According to r²SCAN, RbKRuO4 (space group P21/m) has an average net Bader charge per Rb atom of 0.89 e, an average net Bader charge per K atom of 0.87 e, an average net Bader charge per Ru atom of 2.04 e and an average net Bader charge per O atom of -0.95 e.

At the r²SCAN level, Ho4Rh7Ge6 (space group Im-3m) shows an average net Bader charge per Ho atom of 1.68 e, an average net Bader charge per Rh atom of -0.75 e and an average net Bader charge per Ge atom of -0.25 e.

At the r2SCAN+rVV10 level, C8H5NOS2 (space group Pna2_1) shows an average net Bader charge per C atom of 0.19 e, an average net Bader charge per H atom of 0.10 e, an average net Bader charge per O atom of -1.20 e, an average net Bader charge per N atom of -1.30 e and an average net Bader charge per S atom of 0.25 e.

At the r²SCAN level, NiAl2S4 (space group P4122) shows an average net Bader charge per Ni atom of 0.89 e, an average net Bader charge per Al atom of 2.35 e and an average net Bader charge per S atom of -1.40 e.

At the r²SCAN level, C1 Ge1 Sb1 Y4 (space group Cmcm) shows an average net Bader charge per Y atom of 1.64 e, an average net Bader charge per Ge atom of -2.24 e, an average net Bader charge per C atom of -2.30 e and an average net Bader charge per Sb atom of -2.02 e.

At the r2SCAN+rVV10 level, Tl2YBiS4 (space group P2/m) shows an average net Bader charge per Tl atom of 0.61 e, an average net Bader charge per Y atom of 2.02 e, an average net Bader charge per Bi atom of 1.37 e and an average net Bader charge per S atom of -1.15 e.

At the r2SCAN+rVV10 level, Ba4 Pu1 S6 (space group R-3c) shows an average net Bader charge per Ba atom of 1.48 e, an average net Bader charge per Pu atom of 1.90 e and an average net Bader charge per S atom of -1.30 e.

According to r²SCAN, Cu2 Fe1 La6 (space group P2_1/c) has an average net Bader charge per La atom of 0.76 e, an average net Bader charge per Fe atom of -1.43 e and an average net Bader charge per Cu atom of -1.56 e.

At the r²SCAN level, Sc1 Sn2 Zr1 (space group P2/c) shows an average net Bader charge per Sc atom of 1.43 e, an average net Bader charge per Zr atom of 1.23 e and an average net Bader charge per Sn atom of -1.33 e.

At the r²SCAN level, B2 Ru2 Sr1 (space group I4/mmm) shows an average net Bader charge per Sr atom of 1.43 e, an average net Bader charge per Ru atom of -0.40 e and an average net Bader charge per B atom of -0.32 e.

At the r2SCAN+rVV10 level, C14H12BrNO4 (space group C2) shows an average net Bader charge per C atom of 0.25 e, an average net Bader charge per H atom of 0.24 e, an average net Bader charge per O atom of -1.26 e, an average net Bader charge per N atom of -1.21 e and an average net Bader charge per Br atom of -0.12 e.

At the r²SCAN level, Fe1 Ga1 Ir1 Rh1 (space group F-43m) shows an average net Bader charge per Fe atom of 0.82 e, an average net Bader charge per Rh atom of -0.51 e, an average net Bader charge per Ir atom of -1.01 e and an average net Bader charge per Ga atom of 0.70 e.

According to r²SCAN, Mn1 Ru5 V4 (space group P4/mmm) has an average net Bader charge per V atom of 1.14 e, an average net Bader charge per Mn atom of 0.66 e and an average net Bader charge per Ru atom of -1.04 e.

At the r²SCAN level, Ce1 O6 Te2 (space group P2_1/c) shows an average net Bader charge per Ce atom of 2.50 e, an average net Bader charge per Te atom of 2.39 e and an average net Bader charge per O atom of -1.21 e.

According to r²SCAN, Ag1 Ca4 Zn3 (space group R-3m) has an average net Bader charge per Ca atom of 1.30 e, an average net Bader charge per Ag atom of -1.40 e and an average net Bader charge per Zn atom of -1.27 e.

According to r²SCAN, V2 Zn1 (space group P2_1/m) has an average net Bader charge per V atom of 0.26 e and an average net Bader charge per Zn atom of -0.52 e.

According to r²SCAN, ordered W0.375Mo0.625 (space group Cmmm) has an average net Bader charge per W atom of -0.11 e and an average net Bader charge per Mo atom of 0.06 e.

According to r2SCAN+rVV10, In4 S4 Si1 (space group Cc) has an average net Bader charge per In atom of 0.60 e, an average net Bader charge per Si atom of 2.68 e and an average net Bader charge per S atom of -1.27 e.

At the r²SCAN level, Rh4PtIn5 (space group P4/mmm) shows an average net Bader charge per Rh atom of -0.69 e, an average net Bader charge per Pt atom of -0.90 e and an average net Bader charge per In atom of 0.73 e.

At the r2SCAN+rVV10 level, Ba2Pt3AgSb4 (space group P-4m2) shows an average net Bader charge per Ba atom of 1.30 e, an average net Bader charge per Pt atom of -1.04 e, an average net Bader charge per Ag atom of -0.16 e and an average net Bader charge per Sb atom of 0.17 e.

According to r2SCAN+rVV10, Na12 Rb2 Te7 (space group P-6) has an average net Bader charge per Rb atom of 0.78 e, an average net Bader charge per Na atom of 0.82 e and an average net Bader charge per Te atom of -1.63 e.

At the r²SCAN level, Mg6 Pd5 Rh1 (space group Cmmm) shows an average net Bader charge per Mg atom of 1.58 e, an average net Bader charge per Rh atom of -1.78 e and an average net Bader charge per Pd atom of -1.54 e.

At the r2SCAN+U level, Cl4 Np1 O2 Tl2 (space group C2/m) shows an average net Bader charge per Tl atom of 0.81 e, an average net Bader charge per Np atom of 2.72 e, an average net Bader charge per O atom of -0.86 e and an average net Bader charge per Cl atom of -0.65 e.

According to r2SCAN+U, Cr1 F5 Mg1 (space group Immm) has an average net Bader charge per Mg atom of 1.82 e, an average net Bader charge per Cr atom of 2.10 e and an average net Bader charge per F atom of -0.78 e.

According to r²SCAN, Ca1 Ga1 Si1 (space group I4_1md) has an average net Bader charge per Ca atom of 1.37 e, an average net Bader charge per Ga atom of -0.48 e and an average net Bader charge per Si atom of -0.89 e.

At the r²SCAN level, Ru2 Zn1 Zr1 (space group P4/mmm) shows an average net Bader charge per Zr atom of 1.57 e, an average net Bader charge per Ru atom of -0.85 e and an average net Bader charge per Zn atom of 0.13 e.

At the r²SCAN level, RhIrPt (space group P3m1) shows an average net Bader charge per Rh atom of 0.13 e, an average net Bader charge per Ir atom of 0.01 e and an average net Bader charge per Pt atom of -0.14 e.

According to r²SCAN, stephanite (Ag5SbS4) has an average net Bader charge per Ag atom of 0.39 e, an average net Bader charge per Sb atom of 1.18 e and an average net Bader charge per S atom of -0.78 e.

According to r²SCAN, ZrCu (space group Pnma) has an average net Bader charge per Zr atom of 1.26 e and an average net Bader charge per Cu atom of -1.26 e.

According to r2SCAN+rVV10, Br6 Ca1 Re1 (space group R-3) has an average net Bader charge per Ca atom of 1.57 e, an average net Bader charge per Re atom of 1.51 e and an average net Bader charge per Br atom of -0.51 e.

At the r2SCAN+U level, In1 Ni2 O4 (space group Fd-3m) shows an average net Bader charge per Ni atom of 1.40 e, an average net Bader charge per In atom of 1.84 e and an average net Bader charge per O atom of -1.16 e.

At the r²SCAN level, Sc2ZrAu4Zn2 (space group Amm2) shows an average net Bader charge per Sc atom of 1.67 e, an average net Bader charge per Zr atom of 1.73 e, an average net Bader charge per Au atom of -1.32 e and an average net Bader charge per Zn atom of 0.10 e.